[DFT-LDA] 4H-SiC (P63mc), Ag substituting for Si (site 1 of 2), 1 in 16 (remark: doubtful): total spin magnetic moment of the cell = 1 μ_B
[DFT (PBEsol)] V2Ta2CN3 (P3m1, trigonal), (11-20) facet, thickness t = 4.7 Å: γ_surf = 1.57 J m-2
[DFT (PBEsol)] ordered Hf0.5Ti0.5N (P6_3/mmc, hexagonal): electronic DOS in a window of about ±0.2 eV centered on the Fermi energy = 0.097 states/eV per atom, isotropic shear modulus μ (Hill approximation) = 187.2 GPa, modulus of elasticity (Hill average) = 457.3 GPa, stiffness matrix element C11 = 523.6 GPa, stiffness matrix element C12 = 140.2 GPa, stiffness matrix element C13 = 145.7 GPa
[r2SCAN meta-GGA] LaAuAs (P3m1), (11-20) surface, 11.0 Å film: electronic DOS in a window of about ±0.2 eV centered on the Fermi energy = 0.237 states/eV per atom
[HSE06 hybrid DFT] B2CS (I-42d), (110) surface, 7.3 Å film: electron affinity χ = 4.03 eV
[HSE06 hybrid DFT] Hf3GeO8 (P2/m), neutral O interstitial, 24-atom cell: computed max. energy gap near EF = 4.911 eV, computed energy gap between occupied and unoccupied states = 4.911 eV
[HSE06 hybrid DFT] Cr3Si-type Nb3Si, Pd_Nb defect, 1/24 substitution: substitution energy = -0.98 eV
[DFT-LDA] Pd5O8 (F-43m, cubic): computed bandgap energy = 0.22 eV
[r2SCAN meta-GGA] TaSn3S6Se2, neutral S vacancy (site 6 of 6) in a sheet, 36-atom cell (remark: doubtful): vacuum work function = 5.24 eV
[HSE06 hybrid DFT] SnCd3Zn3Ge5As12 (P1, triclinic): computed bandgap energy = 0.65 eV
[SevenNet-0 (machine-learned potential)] BiY2O2 (I4/mmm, tetragonal), Cl_O defect, 1/10 substitution: substitution energy = 3.66 eV
[DFT (PBEsol)] GdPdSb, (10-10) film, about 8 Å thick: vacuum work function = 4.47 eV
[HSE06 hybrid DFT] BeSiSb2 (I-42d, tetragonal): computed Eg^dir = 1.387 eV, hole conductivity effective mass (directional harmonic mean) = 0.179 mₑ
[HSE06 hybrid DFT] SrCo2Al9 (P6/mmm), Pt substituting for Co, 1 in 4: electronic DOS in a window of about ±0.4 eV centered on the Fermi energy = 0.144 states/eV per atom
[r2SCAN meta-GGA] Ag5Zr3, slab cut parallel to the (110) plane, ca. 7 Å thick, outermost silver exchanged for magnesium: computed bandgap energy = 0.00 eV
[r2SCAN meta-GGA] CoGa3Zr8 (P422, tetragonal): V/N = 19.9 Å^3/atom
[DFT (PBEsol)] PdPtFe2 (P4/mmm, tetragonal), (1 1 0) facet, thickness t = 3.8 Å (remark: doubtful): electronic DOS in a window of about ±0.2 eV centered on the Fermi energy = 1.066 states/eV per atom
[r2SCAN meta-GGA] TiCo, (001) film, about 8 Å thick, with Ir for the outermost Co: electronic DOS in a window of about ±0.2 eV centered on the Fermi energy = 0.580 states/eV per atom
[DFT (PBEsol)] TiSi2C3 (Cm), neutral C vacancy (site 4 of 6), 48-atom cell, from the pure elements: defect formation energy = 2.61 eV
[r2SCAN meta-GGA] In5Rh2 (C2/m, monoclinic), neutral V_In defect (12-fold site), supercell size: 28 atoms: electronic DOS in a window of about ±0.4 eV centered on the Fermi energy = 0.293 states/eV per atom
[r2SCAN meta-GGA] Cd5MgTe6 (Cm, monoclinic), (0 1 0) facet, thickness t = 6.9 Å: computed bandgap energy = 2.09 eV
[HSE06 hybrid DFT] Hf2C (Fd-3m, cubic), Ti_Hf defect, 1/32 substitution: computed energy gap between occupied and unoccupied states = 0.158 eV
[HSE06 hybrid DFT] A15 Nb3Sn (Pm-3n), Co substituting for Nb, 1 in 24: substitution energy = 1.03 eV
[PET-OMat-S+D3(BJ) (machine-learned potential)] Ga4In2As3Sb3 (P31m, trigonal): bulk modulus B0 = 52 GPa